Calculated properties

Formula  Space group  Case  Theory  Remark  Calculated smallest direct gap [eV]
Cs3VO2S2  Imm2, orthorhombic  (100) facet, thickness t = 6.5 Å  HISS  -  4.013
Sn2Mo2S5Se3  Cm, monoclinic  -  r2SCAN+D3(BJ)-ATM  -  0.503
Hf2SnSe6  P-31m, trigonal  -  HSE06+D3  -  1.206
MgCdSSe  P3m1, trigonal  (11-20) facet, thickness t = 4.2 Å  hybrid DFT (HSE06)  -  3.701
ordered Rb0.2Na0.8I  C2/m, monoclinic  (010) facet, thickness t = 6.9 Å  hybrid DFT (HSE06)  -  3.899
InGaAl2O6  C2/c, monoclinic  (001) facet, thickness t = 5.2 Å  TM  -  1.579
ordered SnS0.2Se0.8  I4/mmm, tetragonal  (100) facet, thickness t = 8.4 Å  DFT (r2SCAN)  -  1.085
Pb2CdSnSe4  R3m, rhombohedral  (11-20) facet, thickness t = 6.3 Å  DFT (LDA)  -  0.316
CdHg3Se2Te2  R3m, rhombohedral  (11-20) facet, thickness t = 6.7 Å  HSE12  -  1.803
NaAlI4  I-4  (100) surface, 7.1 Å film  DFT (LDA)  -  3.972
CdZn2Te3  Cmc21, orthorhombic  (100) facet, thickness t = 6.6 Å  GW (G₀W₀@r2SCAN)  -  3.966
GaNbO4  I41md  (110) surface, 4.6 Å film  hybrid DFT (HSE06)  -  5.080
CdGe2O5  P-1, triclinic  (100) facet, thickness t = 9.7 Å  hybrid DFT (HSE06)  -  3.461
InNbO3  R-3  sheet, 1 layer  GW (G₀W₀@r2SCAN)  -  5.103
Ga4NP2As  Cm, monoclinic  (010) facet, thickness t = 9.3 Å  TASK  -  1.939
LaZnPS  R-3m  (11-20) surface, 10.8 Å film  hybrid DFT (HSE06)  -  1.960
YInGaN3  P21, monoclinic  (100) facet, thickness t = 10.6 Å  HSEsol  -  2.536
Cu2ZnSiSSe3  Cm  (010) surface, 3.8 Å film  r2SCAN+rVV10  -  2.377
PtSnTe  Pca21  (100) surface, 6.5 Å film  hybrid DFT (HSE06)  doubtful  0.490
LiLuS2  I41/amd, tetragonal  -  DFT (r2SCAN)  -  2.371
RbAgS3  C2/c, monoclinic  (001) facet, thickness t = 14.0 Å  hybrid DFT (HSE06)  -  2.623
K2NaNbSe4  I-42m, tetragonal  -  DFT (PBEsol)  -  1.467
orthorhombic barium metasilicate  -  -  DFT (r2SCAN)  -  5.474
Cd4HgS3Te2  Cm, monoclinic  (010) facet, thickness t = 4.3 Å  HISS  -  3.092
ordered Sn0.4Ge0.2Si0.4  C2/m, monoclinic  (110) facet, film thickness: 8.2 Å, termination: H  HSEsol  -  2.028
BaAgBiS3  P21/m, monoclinic  (100) facet, thickness t = 8.2 Å  optB88-vdW  -  0.171
ZrSnO4  I-4m2, tetragonal  (100) facet, thickness t = 4.0 Å  HISS+SOC  -  5.451
KNaZnO2  C2/c, monoclinic  (001) facet, thickness t = 4.4 Å  HSE12  -  3.445
Rb2TeCl6  I4/m  (101) surface, 5.9 Å film  DFT (r2SCAN)  -  3.216
InB2P2As  P3m1, trigonal  (11-20) facet, thickness t = 5.2 Å  hybrid DFT (HSE06)  -  0.713
Pb5STe4  C2/m  -  rev-vdW-DF2  -  0.602
strontium dioxide (SrO2)  -  (100) film, ≈10 Å thick, O → S substitution at the outermost O sites  hybrid DFT (HSE06)  -  3.249